First-principles data

r2SCAN+D3(BJ) gives BaZnTiSe4(100) surface (P4/nbm, no. 125) (slab thickness = 16.3 Å) an ionization potential (IP) of 6.09 eV. LDA predicts that a sheet of Mo2SeS3 (Pm) (3 layers) (remark: doubtful) has an ionization potential (IP) of 5.94 eV. HSE06 predicts that Ba2HgAsSb(010) surface (P2_1/m, no. 11) (slab thickness = 4.7 Å) has an ionization potential (IP) of 4.02 eV. SCAN gives AlSiP3(100) surface (Pnma, no. 62) (slab thickness = 5.9 Å) (remark: doubtful: the cells may differ in a second way, such as a distortion that only some of them made, so their differences needn't come from the stated change) an ionization potential (IP) of 5.41 eV. HSE06 predicts that the (110) surface of BaI2O6 (C2/c) (12.3 Å film) has an ionization potential (IP) of 7.39 eV. PBEsol predicts that CdSnO2(110) surface (P2_1/m, no. 11) (slab thickness = 8.3 Å) has an ionization potential (IP) of 4.92 eV. HSE06 predicts that Pb2HgF6(100) surface (Immm, no. 71) (slab thickness = 8.2 Å) has an ionization potential (IP) of 7.33 eV. PBEsol+D3 predicts that Cd2Hg3Te5(100) surface (Imm2, no. 44) (slab thickness = 4.6 Å) has an ionization potential (IP) of 5.20 eV. r2SCAN+D4 predicts that Cd2Zn2S3Se(11-20) surface (R3m, no. 160) (slab thickness = 8.0 Å) has an ionization potential (IP) of 6.17 eV. PBEsol gives AuAlS2(101) surface (P4_2/m, no. 84) (slab thickness = 4.2 Å) an ionization potential (IP) of 5.67 eV. r2SCAN+rVV10 predicts that BaLaNO(11-20) surface (R3m, no. 160) (slab thickness = 7.5 Å) has an ionization potential (IP) of 2.24 eV. r²SCAN predicts that KScSe2(11-20) surface (R-3m, no. 166) (slab thickness = 7.9 Å) has an ionization potential (IP) of 4.83 eV. HSE06+D3(BJ) gives a sheet of Hf2Sn3S9Se (Cm) (2 layers) an ionization potential (IP) of 6.90 eV. r2SCAN+rVV10 predicts that the (100) surface of YInO3 (Pnma) (11.6 Å film) has an ionization potential (IP) of 6.13 eV. LDA predicts that Mg2Cd2S3Te(11-20) surface (P3m1, no. 156) (slab thickness = 10.5 Å) has an ionization potential (IP) of 5.46 eV. HSE03 gives KNa2VO4(100) surface (I-42m, no. 121) (slab thickness = 5.7 Å) an ionization potential (IP) of 6.49 eV. PBEsol predicts that GaAl3N2P2(010) surface (Cm, no. 8) (slab thickness = 6.9 Å) has an ionization potential (IP) of 5.29 eV. r²SCAN gives Ca6SeTe5(010) surface (C2/m, no. 12) (slab thickness = 6.6 Å) an ionization potential (IP) of 4.23 eV. HSE06 gives the (100) surface of CsSbF4 (C2) (11.3 Å film) an ionization potential (IP) of 7.55 eV. HSE06 gives Se-site S (3-fold site) in a sheet of Bi2Se2Te (7.14% S substitution) (remark: doubtful) an ionization potential (IP) of 5.83 eV. mTASK gives the (110) surface of SnPo (F-43m) (10.2 Å film) an ionization potential (IP) of 4.82 eV. optB86b-vdW predicts that a nanosheet of W2S3Te (Cm, no. 8) (number of layers: 2) (remark: doubtful) has an ionization potential (IP) of 5.91 eV. r²SCAN predicts that Ca2CdSb2(010) surface (Pnma, no. 62) (slab thickness = 9.2 Å) has an ionization potential (IP) of 4.22 eV. HSE06 gives Na6AsBi(11-20) surface (P-6m2, no. 187) (slab thickness = 5.2 Å) an ionization potential (IP) of 3.09 eV. HISS gives a nanosheet of palladium tetrafluoride (Cmce, no. 64) (1 monolayer) an ionization potential (IP) of 11.74 eV. HSEsol gives NaIrS2(10-10) surface (P-3m1, no. 164) (slab thickness = 15.7 Å) an ionization potential (IP) of 5.13 eV. HSEsol predicts that RbLiRuF6(11-20) surface (P312, no. 149) (slab thickness = 7.9 Å) has an ionization potential (IP) of 7.25 eV. HSE06 predicts that IrSbS(010) surface (Pca2_1, no. 29) (slab thickness = 6.0 Å) has an ionization potential (IP) of 5.14 eV. MGGAC gives the (110) surface of Fr5Br2I3 (C2/m) (10.1 Å film) an ionization potential (IP) of 5.58 eV. HSE06 predicts that iron(II) niobate(010) surface (C2/m, no. 12) (slab thickness = 7.5 Å) has an ionization potential (IP) of 5.50 eV. vdW-DF2 gives a nanosheet of W2SeTe3 (P2_1/m, no. 11) (1 monolayer) (remark: doubtful) an ionization potential (IP) of 5.18 eV. HSE06 predicts that Rb2NiAs2(100) surface (Cmcm, no. 63) (slab thickness = 6.8 Å) has an ionization potential (IP) of 2.32 eV.